Simulation summary

DFT (r2SCAN) gives interstitial O next to interstitial O in α-Al2O3 [R-3c] (in its lowest form at each charge) (remark: not checked against measurements) a relaxation volume (charge +2, Fermi level at the valence band top) of 23.1 Å³ and a relaxation volume (charge +2, Fermi level at the conduction band bottom) of 39.0 Å³. r²SCAN+rVV10 on rescaled rev-vdW-DF2 geometries predicts that Zn in place of one Rh atom in the top plane of the Rh(110) surface (remark: the same calculation in rev-vdW-DF2 missed its lab check on pure metals) has a substitution energy (Zn taken from solid Zn, Rh returned to solid Rh) of -1.41 eV and a segregation energy (from the like site 5.2 Å deep, negative if this site is favored) of -0.79 eV. rev-vdW-DF2 gives the reaction Mo(C6H6)2* → Mo(cyclo[CCHCHCHCHCH])(C6H6)* + H* on Mo(110) precovered with 11.4 O per nm² (slab cell with a surface area of 1.75 nm²) (remark: the layer has a lower arrangement that the search missed; the barrier may be too high, as the path starts above the reactants' lowest state; the layer rearranges into a higher form than its reference, and a lower one may exist) a C-H distance in the transition state (breaking bond) of 1.46 Å, a magnitude of the transition state's imaginary frequency (rigid slab) of 1102 cm-1, a net Bader charge on the adsorbate in the transition state of 0.17 e and a zero-point correction to the forward barrier of -0.20 eV. r²SCAN+rVV10 gives a surface Co atom (bonded to 9 Co, and to O of the adsorbate; 0.2 Å above the adsorbate-free surface's top heavy atom) beside intact adsorbed HCOOH on pristine Co(0001) (at a coverage of 1.19/nm²) a shortest bond length Co-Co of 2.48 Å, a longest bond length Co-Co of 2.53 Å and a bond length Co-O (to the adsorbate) of 2.05 Å. r²SCAN+rVV10 predicts that the reaction [C4H9O3P]H* + Ru(EtCp)(dmpd) → [C4H9O3P]Ru(EtCp)* + Hdmpd (Ru(EtCp)(dmpd) = (2,4-dimethylpentadienyl)(ethylcyclopentadienyl)ruthenium) at a full inhibitor layer of butylphosphonic acid (bound by BuPO3H2 + OH* → PC4H10O3* + H2O; 0.7 per nm²) on methylated a-SiO<sub>2</sub> representing SiOCH, with surface densities of 2.8 nm⁻² for Si-CH<sub>3</sub> and 1.4 nm⁻² for OH (in-plane cell area 1.45 nm²) (remark: not checked against measurements; one patch of a glass that a learned potential made; the slab may have a lower form) has a reaction energy (from the separated reactants to the adsorbed products) of -0.27 eV and a reaction energy (from the separated reactants to the separated products) of 0.74 eV. transition-state theory on rev-vdW-DF2//r²SCAN+rVV10 gives the reaction O-H* + HfCl4 → O-HfCl3* + HCl at a full inhibitor layer of acetic acid (bound by AcOH + OH* → C2H3O2* + H2O; 3.8 per nm²), less one molecule per cell, on disordered RuO<sub>2</sub> layer on Ru(0001), with 3.8 OH per nm² (a model of ruthenium's native oxide) (at a gas pressure of 10 Pa, in a 1.57 nm² simulation cell) (remark: not checked against measurements; from a constrained structure, not a true saddle; its electronic state is in doubt; one patch of a glass that a learned potential made; other bonds change too; the reference layer relaxed to a lower form; the true top may be higher; with estimated vibrations) a log10 of the net rate per site in s⁻¹, ignoring competing reactions (150 °C) of 4.2, a log10 of the net rate per site in s⁻¹, ignoring competing reactions (250 °C) of 4.1 and a log10 of the net rate per site in s⁻¹, ignoring competing reactions (350 °C) of 4.1. PBE0-D3(BJ)//ωB97X-D3(BJ) predicts that the gas-phase ion-pair formation e⁻ + SiMeBr2 → SiBr2⁻ + CH3⁺ + e⁻ (remark: not checked against measurements) has a thermochemical threshold energy at 0 K of 10.62 eV. HSE06-D3(BJ)//r²SCAN+rVV10 gives the reaction O-H* + Hf(NEtMe)4 → O-Hf(NEtMe)3* + HNEtMe (Hf(NEtMe)4 = tetrakis(ethylmethylamido)hafnium) at a full inhibitor layer of acetic acid (bound by AcOH + OH* → C2H3O2* + H2O; 6.7 per nm²), less one molecule per cell, on amorphous HfO<sub>2</sub> with 6.7 OH/nm² (in-plane cell area 1.19 nm²) (remark: not checked against measurements; a surface atom is drawn up, over an unknown barrier; crowded by its periodic images; from a constrained structure, not a true saddle; one patch of a glass that a learned potential made; the true top may be higher) an activation barrier (from the adsorbed state) of 1.04 eV. transition-state theory on rev-vdW-DF2//r²SCAN+rVV10 gives the reaction Hf(MeCp)2Me(OMe) → Hf(MeCp)2(OMe)* + Me* (Hf(MeCp)2Me(OMe) = methoxo(methyl)bis(methylcyclopentadienyl)hafnium) at a full inhibitor layer of acetic acid (bound by AcOH → C2H3O2* + ½ H2; 6.7 per nm²), less one molecule per cell, on bare Cu(111) surface (at a gas pressure of 10 Pa, in a 1.48 nm² simulation cell) (remark: not checked against measurements; an unconfirmed saddle; the inhibitors move aside, over an unknown barrier; with estimated vibrations) a log10 of the rate constant of the reaction from the adsorbed state in s⁻¹ (250 °C) of -2.5. ωB97M-V/SMD//B3LYP-D4 predicts that the first transition state in the aqueous cleavage of the Ge-Ge bond of GeH(GeH3)F-GeH3 (a cluster model of germanium) by HF (3 further explicit waters, etchant at 1 mol/L, associative path; at this point: Ge-F forms and 2 H transfers) has a Ge-Ge Wiberg bond order (bond to the leaving group) of 0.97, an intrinsic atomic orbital charge on the central Ge of 0.63 e, an intrinsic atomic orbital charge on the leaving Ge of 0.27 e and a Ge-F Wiberg bond order (forming bond) of 0.18. PBE0-D3(BJ)//ωB97X-D3(BJ) gives gaseous W(tBu)F5 (name: (tert-butyl)pentafluorotungsten) (remark: not checked against measurements) a vertical ionization energy of 10.14 eV, an adiabatic ionization energy (the cation is in loosely held pieces) of 8.08 eV, a vertical electron affinity of 2.14 eV, an adiabatic electron affinity of 2.65 eV and an anion vertical detachment energy of 3.24 eV. RPBE gives hcp Zn [P63/mmc] (remark: not checked against measurements) a squared Drude plasma energy (along a) of 74.3 eV² and a squared Drude plasma energy (along c) of 89.3 eV².